Simulation summary

Formula, Case, Functional, Remark, Highest zone-center phonon [cm⁻¹]
gamma-CuTi, -1.5% (110) biaxial strain, r2SCAN, without LO-TO splitting, 322